DFT results

clean (100) surface of tungsten, one impact of a neutral 25 eV He atom, incident at 90° to the surface plane, undeflected path 0.70 and 1.64 Å from W atoms at the top and 1.5 Å below it, respectively, target temperature 0 K, depth increasing inward from the highest host atom by r²SCAN molecular dynamics (remark: one trajectory, not a mean) => ΔPE at 77.2 fs 0.58 eV
P42/nmc-phase HfO2 whose cation sites are 9.38% Ni and whose O sites are 4.69% vacant, the vacancies compensating the dopant, fully relaxed, single Hf29Ni3O61 SQS by r²SCAN (remark: the same calculation in r2SCAN+rVV10 missed its lab check; the tetragonal cell is distorted, and is tetragonal only on average) => mean strain-clamped static permittivity, electronic plus ionic 22.4, smallest principal value of ε_r^S (static) 21.2, intermediate principal static dielectric constant at constant strain 22.9, largest principal static ε_r at constant strain 23.3
dissociation of SiCl2N(C(CH3)(NCH3))(CH3)* into SiClN(C(CH3)(NCH3))(CH3)* and Cl* on Ni/Si-terminated NiSi(111) by rev-vdW-DF2 => silicon-chlorine distance in the activated complex (bond being broken) 2.72 Å, TS imaginary mode frequency with a frozen slab (absolute value) 90 cm-1, net QTAIM charge on the adsorbate in the transition state -0.63 e, E_ZPE(TS) − E_ZPE(IS) -0.01 eV
vacancy-compensated B-doped Pca2₁ HfO2, B on 6.25% of cation sites and vacancies on 1.56% of O sites, fully relaxed, single Hf30B2O63 SQS by r²SCAN (remark: not checked against measurements) => average high-frequency dielectric constant ε_∞ 4.55
HfZrO4 (P-1), Na on Zr's site, an ordered alloy, with the pure elements as reservoirs by HSE06 (remark: a hybrid suits this metal reservoir poorly; not checked against measurements) => formation energy with the Fermi level at midgap 7.91 eV, most stable charge state with the Fermi level at midgap -3 e, E_f(q = +1, E_F = E_VBM) 10.58 eV, E_f(q = 0, E_F = E_VBM) 11.31 eV, E_f(q = -1, E_F = E_VBM) 12.83 eV, E_f(q = -3, E_F = E_VBM) 16.09 eV
180° ferroelectric domain wall lying in the (21-30) plane of wurtzite CuI, IDB* domain wall, kink-to-kink distance 2½ cells, elementary step carried by the kinks already present by r²SCAN+rVV10 (remark: not checked against measurements) => polarisation change across the domain wall 53.3 μC/cm2
P42/nmc Hf0.5Zr0.5O2 containing 6.25 cation% Al, 3.12 cation% Si and compensating vacancies on 1.56% of O sites, fully relaxed, single Zr15Hf14Al2SiO63 SQS by r²SCAN (remark: the same calculation in r2SCAN+rVV10 missed its lab check; the polar phase is strongly distorted; the tetragonal cell is distorted, and is tetragonal only on average) => relative energy (polar Pca2_1 phase = 0) -39.2 meV per formula unit
monoclinic O2Zr, Mn_{i}, at the energy minimum of the migration path by HSE06 (remark: a rival form or path lies close; not checked against measurements) => Ω_rel for q = +3 with E_F at the valence-band maximum 9.5 Å3, relaxation volume of the defect with charge +3, electron chemical potential at the CBM 7.8 Å3
first transition state in the aqueous cleavage of the Si-H bond of Si-H at a corner of a ten-atom cage cut from silicon and capped with H, as on a (111) face (a cluster model of silicon) by OH⁻, 3 further explicit waters, etchant at 1 mol/L, associative path; at this point: Si-O forms by B3LYP-D4/C-PCM => d(Si–H) for the bond to the leaving group 1.486 Å, imaginary frequency magnitude 109 cm-1, Si···O distance for the bond being formed 2.526 Å, attack angle relative to the bond to the leaving group 77 degrees
adlayer of Cp on Al-terminated θ-CuAl2(001), supercell area of 1.83 nm² by rev-vdW-DF2 => work function at an adsorbate density of 2.2 nm⁻² 4.03 eV, mean Bader charge per adsorbate at 2.2 per nm² -1.28 e, work function at an adsorbate density of 2.7 nm⁻² 4.18 eV, mean Bader charge per adsorbate at 2.7 per nm² -1.61 e, work function at an adsorbate density of 3.8 nm⁻² 4.17 eV, mean Bader charge per adsorbate at 3.8 per nm² -1.18 e
Ni_2/1T-HfS2 (monolayer), lowest total energy among the structures sampled, no cluster-surface reaction by rev-vdW-DF2 (remark: the same calculation in r2SCAN+rVV10 missed its lab check; the program warned about an electronic state) => average binding energy per atom of the supported cluster, free-atom reference (positive = bound) 4.04 eV
Cu2O(100) model of the Cu native oxide, with 5.6 bridging OH sites per nm², reaction O-H* + MoCl5 → O-MoCl4* + HCl at a full inhibitor layer of butylphosphonic acid (bound by BuPO3H2 + OH* → PC4H10O3* + H2O; 5.6 per nm²), less one molecule per cell,, surface cell area 1.43 nm² by optB88-vdW//r²SCAN+rVV10 (remark: not checked against measurements; a surface atom is drawn up, over an unknown barrier; the reference layer relaxed to a lower form) => ΔE_rxn (separated reactants → separated products) 0.86 eV